Pd8NiPt (Cmmm) was studied in PBEsol, where its energy of mixing ΔE$_{mix}$ (reference states: Pd$_{4}$Ni and Pd$_{4}$Pt, both in space group I4/mmm) equals -0.542 meV atom⁻¹, its ν$_{VRH}$ equals 0.359, its longitudinal wave speed c$_{L}$ in a polycrystal equals 4.820 km s⁻¹, its speed of sound (shear waves, polycrystal) equals 2.259 km s⁻¹ and its elastic-constant Debye temperature T$_{D}$ equals 312.4 K.
L12 TiPt$_{3}$ (at 8 gigapascals) was studied in r2SCAN+rVV10, where its density of states within about 0.2 eV of the Fermi energy equals 0.351 states/eV per atom and its average Fermi velocity equals 2.933 10⁵ m/s.
Mg$_{3}$GaN (#221) was studied in PBEsol, where its ΔE$_{f}$ equals -0.44 eV per atom.
Ba$_{2}$ZrGeO$_{6}$ (#225) was studied in PBEsol, where its cell volume per atom equals 13.1 Å³/atom.
MgCd$_{2}$ZnSe$_{4}$ (#156) was studied in r2SCAN, where its D$_{calc}$ equals 4.906 g/cc, its average distance from each atom to its closest neighbor equals 2.559 Å, its a-axis lattice constant equals 4.217 Å, its cell parameter along the c axis equals 13.85 Å and its ⟨d⟩ from the Se site to its 4 NNs equals 2.589 Å.
Within PBEsol, RbZnSb (#194) is found to have an elastic stiffness c13 of 7.70 GPa, an elastic stiffness c33 of 34.10 GPa, an elastic stiffness c44 of 11.89 GPa, a ν$_{VRH}$ of 0.221, a longitudinal wave speed c$_{L}$ in a polycrystal of 3.382 km s⁻¹ and a speed of sound (shear waves, polycrystal) of 2.025 km s⁻¹.
β-GaSe (#194) ((10-10) plane strained biaxially by +2%, remaining dimensions unchanged) was studied in HSE06+D3, where its average distance from each atom to its closest neighbor equals 2.458 Å, its shortest bond length from Ga to its first coordination sphere equals 2.454 Å and its longest Ga–neighbour distance in the first coordination sphere equals 2.475 Å.
BaSiF$_{6}$ (#225) was studied in N12 (remark: without LO-TO splitting), where its highest-frequency Γ mode without LO–TO splitting equals 700 cm^-1.
Within HSE06, MgHg$_{3}$Te$_{4}$ (#115) is found to have a lowest ω$_{opt}$(Γ) (< 0 if imaginary) of 22.10 cm^-1.
MgHg$_{4}$SeTe$_{4}$ (#44) was studied in PET-OMat-S (machine-learned potential), where its cell volume per atom equals 35.2 Å³/atom.
WAlS$_{4}$ (#65) (shear strain of +3.6% between the [100] and [001] directions) was studied in r2SCAN, where its lowest ω$_{opt}$(Γ) (< 0 if imaginary) equals -157.2 cm^-1.
K2SnH6 (P-3m1) was studied in r2SCANh, where its computed direct band gap equals 2.293 eV.
Within PBEsol, CaMgZn$_{2}$Al (#119) is found to have a lowest ω$_{opt}$(Γ) (< 0 if imaginary) of 104.0 cm^-1.
Within LDA, ZnAg (#166) is found to have an ab-plane ρ × λ of 8.743 10⁻¹⁶ Ω m² and a c-axis resistivity–mean free path product of 8.264 10⁻¹⁶ Ω m².
Within r2SCAN, YSeO3F (P21/m) is found to have a lowest ω$_{opt}$(Γ) (< 0 if imaginary) of 49.32 cm^-1, an average high-frequency dielectric constant of 2.814 and a long-wavelength index of refraction (isotropic average) of 1.677.
CsCl-type FeSi ((001) in-plane biaxial strain of +3%) was studied in r2SCAN (remark: doubtful), where its average Fermi velocity equals 1.602 10⁵ m/s.